Task: estimate the transition-state theory with Eckart tunneling on CCSD(T)//ωB97X-D3(BJ) result for the homogeneous gas-phase protolytic reaction between Rh(CH2CHCH2)(CO)2 and PH3 producing Rh(PH2)(CO)2 and CH3CHCH2 (remark: the same calculation in ωB97M-V missed its lab check on rates; its basis overbinds saddles with such heavy atoms, so the barrier is probably too low).
Answer: log10 rate constant (cm3 molecule-1 s-1, 100 °C, high-P limit) -24.9, log10 rate constant (cm3 molecule-1 s-1, 200 °C, high-P limit) -22.5, log10 rate constant (cm3 molecule-1 s-1, 300 °C, high-P limit) -21.0 and log10 rate constant (cm3 molecule-1 s-1, 400 °C, high-P limit) -19.8

Q: What does r2SCAN+rVV10 on rev-vdW-DF2 geometries give for an ordered monolayer of the alkyne C14H26 (R-C≡CH → RCC* + ½ H2, R = dodecyl) on clean NiAl(110) (4.33 molecules per square nanometre, with 1 in the computational cell) (remark: this kind of calculation missed its lab check; such changes were mostly too negative)?
A: The work function shift ΔΦ on coating is -1.50 eV.

Task: estimate the LDA result for polar orthorhombic (Pca21) ZrO2 with N on 3.12% of the anion sites and compensating vacancies on 1.56% of the O sites ((001) film at 0% biaxial strain, Zr32O61N2 cell, lowest unconstrained path found for polarization reversal in 32 formula units) (remark: not checked against measurements; its saddle is one of uniform reversal).
Answer: ferroelectric switching barrier 28.2 meV per formula unit

Q: What does PBE0-D3(BJ)/SMD//B3LYP-D4 give for the aqueous cleavage of the Ge-Si bond of Ge(SiH3)(OH)F-SiH3 (a cluster model of SiGe) by OH⁻ (3 further explicit waters, etchant at 1 mol/L, associative path) (remark: this method missed its lab check; the change with temperature is unreliable; ωB97M-V's barriers for Ge and SiGe are far above those from measured etch rates)?
A: The log10(k_Eyring/s⁻¹) per bond at 80 °C with 1 mol/L etchant is 0.7.